Simulation summary

Crystal; Case; Functional; Remark; Result
tungsten (110) surface with an ordered (2×1) oxygen adlayer in three-fold hollows at half-monolayer coverage; tricarbonyl(trimethylenemethane)ruthenium adsorbed, 1.13 nm² of surface per supercell; transition-state theory on r2SCAN+rVV10; "not checked against measurements; a bond of the adsorbed molecule is much longer than in the gas; a lower, reacted state exists"; "Arrhenius activation energy of molecular desorption (250 °C) 1.13 eV; log10 of the prefactor of molecular desorption in s⁻¹ (250 °C) 19.5; log10 of the rate constant of molecular desorption in s⁻¹ (150 °C) 6.1; log10 of the rate constant of molecular desorption in s⁻¹ (250 °C) 8.7; log10 of the rate constant of molecular desorption in s⁻¹ (350 °C) 10.4; log10 of the rate constant of molecular desorption in s⁻¹ (450 °C) 11.6"
TiN(111), with a full layer of NH in the places of the next N; tetrakis(ethylmethylamido)hafnium adsorbed, 1.47 nm² cell, gas at 10 Pa; transition-state theory on optB88-vdW//r2SCAN+rVV10; not checked against measurements; log10 of the equilibrium fractional coverage by the intact molecule, ignoring reactions (250 °C) -5.4
a-HfO₂ slab with 6.7 surface OH per nm²; "reaction [C5H7O2]* + HfCpCl3 → Cl* + [C5H7O2]Hf(C5H5)Cl2* (HfCpCl3 = trichloro(cyclopentadienyl)hafnium) at a full inhibitor layer of acetylacetone (enol) (bound by Hacac + OH* → C5H7O2* + H2O; 3.3 per nm²), less one molecule per cell,, 1.19 nm² of surface per supercell"; r2SCAN+rVV10; "not checked against measurements; in the adsorbed product the ligand only bridges to the surface; one patch of a glass that a learned potential made"; reaction energy (from the separated reactants to the adsorbed products) -0.48 eV
bare Mo(110); reaction AlCl3 → AlCl* + Cl* + Cl* (in which further bonds part too), 1.12 nm² cell; r2SCAN+rVV10; "not checked against measurements; other bonds change too"; reaction energy (from the separated reactants to the adsorbed products) -3.89 eV
clean Cu(111); "reaction C6H5S* + H2O → PhSH + OH* at a full inhibitor layer of benzenethiol (bound by PhSH → C6H5S* + ½ H2; 5.4 per nm²), 1.48 nm² of surface per supercell"; r2SCAN+rVV10; "this method missed its lab check on layers' densities and losses; includes a rearrangement of the surface"; activation barrier (from the adsorbed state) 0.74 eV
amorphous SiO2 with 4.1 OH per nm²; "tricarbonyl(trimethylenemethane)ruthenium adsorbed on a full inhibitor layer of (dimethylamino)dimethyl(3,3,3-trifluoropropyl)silane (bound by SiMe2(C2H4CF3)(NMe2) + H* → SiC5H10F3* + C2H7N; 2.1 per nm²), 1.45 nm² cell, gas at 10 Pa"; transition-state theory on r2SCAN+rVV10; "not checked against measurements; one patch of a glass that a learned potential made; the slab has a lower form; with estimated vibrations"; log10 of the equilibrium fractional coverage by the intact molecule, ignoring reactions (250 °C) -8.3
clean Ru(0001); "reaction [C6H6N]* + CCTBA → [C6H6N]Co2(CO)5(C6H10)* + CO (CCTBA = dicobalt hexacarbonyl tert-butylacetylene) at a full inhibitor layer of aniline (bound by aniline → C6H6N* + ½ H2; 1.9 per nm²), 1.57 nm² of surface per supercell"; rev-vdW-DF2//r2SCAN+rVV10; "not checked against measurements; a spectator ligand has slipped on or left its metal"; "reaction energy (from the separated reactants to the adsorbed products) -1.08 eV; reaction energy (from the separated reactants to the separated products) 0.84 eV"
a-Al₂O₃ slab with 7.2 surface OH per nm²; "reaction O-H* + MoCl5 → O-MoCl4* + HCl at a full inhibitor layer of FC6H4NH2 (bound by FC6H4NH2 + OH* → C6H5NF* + H2O; 3.6 per nm²), less one molecule per cell,, cell footprint 1.11 nm², gas pressure set to 10 Pa"; transition-state theory on optB88-vdW//r2SCAN+rVV10; "not checked against measurements; one patch of a glass that a learned potential made; other bonds change too; the slab has a lower form; with estimated vibrations"; "log10 of the net rate per site in s⁻¹, ignoring competing reactions (250 °C) 4.0; log10 of the net rate per site in s⁻¹, ignoring competing reactions (400 °C) 3.3; log10 of the net rate per site in s⁻¹, ignoring competing reactions (550 °C) 2.6"
bare CoSi2(111), ending in a Si-Co-Si trilayer; RuO4 adsorbed, 1.10 nm² cell; transition-state theory on r2SCAN+rVV10; not checked against measurements; "Arrhenius activation energy of molecular desorption (250 °C) 5.88 eV; log10 of the prefactor of molecular desorption in s⁻¹ (250 °C) 17.8; log10 of the rate constant of molecular desorption in s⁻¹ (150 °C) -52.3; log10 of the rate constant of molecular desorption in s⁻¹ (250 °C) -38.9; log10 of the rate constant of molecular desorption in s⁻¹ (350 °C) -29.8; log10 of the rate constant of molecular desorption in s⁻¹ (450 °C) -23.3"
(110) face of silicon in which every outermost atom carries one hydrogen atom; Si3H8 adsorbed, 1.25 nm² of surface per supercell; HSE06-D3(BJ)//r2SCAN+rVV10; not checked against measurements; molecular adsorption energy (negative if bound) -0.50 eV